Simulation summary

SnScAgS4 in #74 by HSE06 -> calculated direct band gap 0.925 eV
Pt2RbSe3 in #166, on the lattice of CsPt2Se3 by LDA -> calculated direct band gap 0.978 eV